Calculations on AlRuReSi2 [I4mm] with r2SCAN yield a mean linear thermal expansion coefficient at 300 K within the full quasi-harmonic approximation (r2SCAN) of 6.9 ×10⁻⁶ K⁻¹, a r²SCAN fraction of the positive part of CTE(300 K) compensated by modes with γi < 0 of 0.00 %, a lowest linear thermal expansion coefficient in any direction at 300 K (r2SCAN) of 6.7 ×10⁻⁶ K⁻¹ and a highest linear thermal expansivity over all directions at 300 K from r2SCAN of 6.7 ×10⁻⁶ K⁻¹.
With r2SCAN, we obtain for Mo2WSc [P4/nmm] a mean linear thermal expansion coefficient at 300 K within the full quasi-harmonic approximation (r2SCAN) of 5.8 ×10⁻⁶ K⁻¹, a r²SCAN fraction of the positive part of CTE(300 K) compensated by modes with γi < 0 of 0.00 %, a lowest linear thermal expansion coefficient in any direction at 300 K (r2SCAN) of 5.2 ×10⁻⁶ K⁻¹ and a highest linear thermal expansivity over all directions at 300 K from r2SCAN of 6.6 ×10⁻⁶ K⁻¹.
Calculations on BeTa4Si3As4 [P-42m] with r2SCAN yield a mean linear thermal expansion coefficient at 300 K within the full quasi-harmonic approximation (r2SCAN) of 7.5 ×10⁻⁶ K⁻¹, a r²SCAN fraction of the positive part of CTE(300 K) compensated by modes with γi < 0 of 0.00 %, a lowest linear thermal expansion coefficient in any direction at 300 K (r2SCAN) of 6.7 ×10⁻⁶ K⁻¹ and a highest linear thermal expansivity over all directions at 300 K from r2SCAN of 7.6 ×10⁻⁶ K⁻¹.
With r2SCAN, we obtain for Au2Mo3N2 [P6_3/mmc] a mean linear thermal expansion coefficient at 300 K within the full quasi-harmonic approximation (r2SCAN) of 9.7 ×10⁻⁶ K⁻¹, a r²SCAN fraction of the positive part of CTE(300 K) compensated by modes with γi < 0 of 0.00 %, a lowest linear thermal expansion coefficient in any direction at 300 K (r2SCAN) of 8.8 ×10⁻⁶ K⁻¹ and a highest linear thermal expansivity over all directions at 300 K from r2SCAN of 9.5 ×10⁻⁶ K⁻¹.
Calculations on PbGd4Se3 [I4/mmm] with r²SCAN+rVV10 yield a mean linear thermal expansion coefficient at 300 K within the full quasi-harmonic approximation (r2SCAN) of 12.6 ×10⁻⁶ K⁻¹ and a r²SCAN fraction of the positive part of CTE(300 K) compensated by modes with γi < 0 of 0.00 %.
With r2SCAN, we obtain for Mn13PbSeS13 [R3] a mean linear thermal expansion coefficient at 300 K within the full quasi-harmonic approximation (r2SCAN) of 18.5 ×10⁻⁶ K⁻¹ and a r²SCAN fraction of the positive part of CTE(300 K) compensated by modes with γi < 0 of 0.00 %.
Calculations on V2CuO6 [P2_1/c] with r2SCAN yield a mean linear thermal expansion coefficient at 300 K within the full quasi-harmonic approximation (r2SCAN) of 6.8 ×10⁻⁶ K⁻¹ and a r²SCAN fraction of the positive part of CTE(300 K) compensated by modes with γi < 0 of 38 %.
With r²SCAN+rVV10, we obtain for SiB6CP6 [R3m] a mean linear thermal expansion coefficient at 300 K within the full quasi-harmonic approximation (r2SCAN) of 3.1 ×10⁻⁶ K⁻¹ and a r²SCAN fraction of the positive part of CTE(300 K) compensated by modes with γi < 0 of 0.00 %.